{"compound": "MnCoB2", "space_group": "#2", "method": "r2SCAN meta-GGA", "shear modulus [GPa]": 170, "Young's modulus [GPa]": 422}